Computed values

Crystal; Symmetry; Case; Functional; Result
TiV3O8; Cmmm; -; GGA-PBE; "density of electronic states g(E) within roughly 0.4 eV on either side of the Fermi level 0.478 states/eV per atom; spin polarisation near the Fermi level 88.70 %; largest on-site spin moment 0.811 μB"
Nb2W2S5Se3; P3m1; neutral S_Se defect (site 2 of 3), 48-atom host supercell; PBE+D3(BJ); density of electronic states g(E) within roughly 0.4 eV on either side of the Fermi level 0.367 states/eV per atom